With DFT-PBEsol, we obtain for LaPS [Pnma] a volume per atom of 22 A^3/atom.

With r2SCAN+D3(BJ)-ATM, we obtain for the ScYAsTe(112̄0) surface [R3m] (8.0 Å slab) a surface energy γ of 1.2 J m⁻².

Calculations on Ti₆BSb₂ [P6̄2m] with PET-OMat-S (machine-learned potential) yield a bulk modulus K of 120 GPa.

With BEEF-vdW, we obtain for the In₂Cu₂Sb(100) surface [C2/m] (12.8 Å slab) a density of states within about 0.2 eV of the Fermi energy of 0.460 states/eV per atom.

Calculations on a substitutional Ir impurity at the Ge site in copper germanium telluride (Cu₂GeTe₃) [Cm] (1 out of 5) with DFT (r2SCAN) yield a ΔE_sub of 0.7 eV.

With r2SCAN+D3(BJ)-ATM, we obtain for Ga substituting for In in YCu4In [F-43m] (1 in 4) a theoretical energy gap between occupied and unoccupied states of 0.000 eV.

With PET-OMat-S (machine-learned potential), we obtain for Mo₂ReMnNb₈ [C2/m] a modulus of rigidity (Hill average) of 65.50 GPa, a VRH-averaged elastic modulus E of 177.2 GPa, a highest zone-center phonon frequency of the computed cell of 248.4 cm^-1, a ΔE_mix vs. Cmmm Nb₄ReMo and Cmmm Nb₄MnMo of 2.656 meV atom⁻¹, a ν_VRH of 0.353 and a polycrystalline longitudinal sound velocity of 5.477 km/s.

Calculations on a neutral missing Sc atom (site 2 of 3) in scandium(III) selenide (Sc₂Se₃) [P3̄1c] (in the selenium-rich limit, using a cell of 40 atoms) with AM05 (remark: doubtful: it includes the strain energy of another functional's geometry) yield a formation enthalpy of 2.0 eV.

Calculations on a sheet of Th2S2SeH2 [R-3m] (1 layer) with r2SCAN+D3(BJ) yield an ionisation energy of 7.5 eV.

Calculations on Mo₂VTiN₄ [P6̄m2] with HSE12 yield a density of states within about 0.2 eV of the Fermi energy of 0.263 states/eV per atom.

With LDA (VWN), we obtain for a substitutional Pd impurity at the Nb site in L12 Rh₃Nb (12.5% Pd-doped) a density of states within about 0.4 eV of the Fermi energy of 0.851 states/eV per atom.

With hybrid DFT (HSE06), we obtain for potassium hydrogen sulfide (KHS) [Pmc2₁] a median optical transition energy of 9.233 eV.

Calculations on the CrSc₂F₈(110) surface [C2/m] (5.1 Å slab) with DFT-PBEsol yield a CBM depth below vacuum of 4.3 eV.

With hybrid DFT (HSE06), we obtain for BSb [P42/mnm] an effective mass of electrons of 0.34 m_e.

Calculations on Re₃HfS₄Te₄ [R3m] with optB88-vdW yield a density of states within about 0.4 eV of the Fermi energy of 0.467 states/eV per atom.

Calculations on P substituting for Ge in orthorhombic CuGeO3 [Pmma] (1 in 6) with rVV10 (remark: not the ground state) yield a ΔE_sub of -1.6 eV.

With hybrid DFT (HSE06), we obtain for IrZr₃Hf₃Sb₂ [P31m] a density of states within about 0.4 eV of the Fermi energy of 0.505 states/eV per atom.

Calculations on AuPd₂Pt [C2/m] with DFT (r2SCAN) yield a volume per atom of 16 A^3/atom.

Calculations on Rh₄RuV [P2/m] with DFT-PBEsol yield a Debye characteristic temperature from elastic data of 522.2 K.

With MS-PBEl, we obtain for Ag substituting for Pt (site 1 of 2) in Ti6Pt7Al16 [Fm-3m] (1 in 7) a ΔE_sub of 3.0 eV.

Calculations on Mg₇YC₈N₁₆ [C2/m] (dopant pair: middle) with hybrid DFT (HSE06) (remark: doubtful) yield a theoretical largest energy gap near the Fermi level of 2.369 eV.

Calculations on a substitutional Na impurity at the Zr site in zirconium diboride (ZrB₂) [P3̄m1] (1 out of 18) with OFR2 (remark: doubtful: it includes the strain energy of another functional's geometry) yield a ΔE_sub of 4.4 eV.

With DFT (r2SCAN), we obtain for a substitutional Ti impurity at the Ta site (5-fold site) in KTO (KTaO₃) [C2/m] (25% Ti-doped) a cell parameter a of 9.650 Å, a lattice constant b of 8.370 Å, a lattice parameter c of 7.815 Å, a mean dopant-site bond length (CN = 5) of 1.930 Å and a volumetric strain based on volume per atom of -0.728 %.

With DFT (r2SCAN), we obtain for a neutral missing Ba atom in Bi₃ScBa₄O₁₂ [Im3̄m] (relative to the pure elements, supercell of 40 atoms) (remark: doubtful: the cell's symmetry or starting geometry may have kept it from a lower structure) a formation enthalpy of 6.6 eV.

With DFT-PBEsol, we obtain for the ZnMg₅O₆(110) surface [P4̄m2] (11.9 Å slab) an ionisation energy of 5.1 eV.

With r2SCAN+SOC, we obtain for the TaSiP(100) surface [P4/nmm] (8.5 Å slab) a theoretical energy gap of 0.0 eV.

Calculations on the (100) surface of MoPt2 [Immm] (9.6 Å film) with DFT-PBEsol yield a surface energy γ of 2.7 J m⁻².

Calculations on the Al₅Ni₃Ru₂(100) surface [Cmmm] (6.1 Å slab) with DFT (r2SCAN) yield a surface energy γ of 2.2 J m⁻².

With vdW-DF-cx, we obtain for a (010) film of Ir2Pt (about 12 Å thick, with Rh for the outermost Ir) a density of states within about 0.2 eV of the Fermi energy of 1.192 states/eV per atom.

Calculations on the CoIr(101̄1) surface [R3̄m] (9.1 Å slab) with DFT-PBEsol (remark: doubtful: this method may have relaxed the cell to another structure than the given one) yield a total magnetic moment per atom of 0.9 μB per atom.

With hybrid DFT (HSE06), we obtain for the ordered Cd₀.₆Zn₀.₄S₀.₄Te₀.₆(112̄0) surface [R3m] (8.5 Å slab) a nearest-neighbor distance averaged over all atoms of 2.538 Å, a height difference between the highest and lowest nuclei in the film of 7.638 Å and a minimum interatomic distance of 2.274 Å.

With HISS, we obtain for the InCa₃O(112̄0) surface [P6₃/mmc] (13.7 Å slab) (remark: doubtful: it includes the strain energy of another functional's geometry) a surface energy γ of 0.9 J m⁻².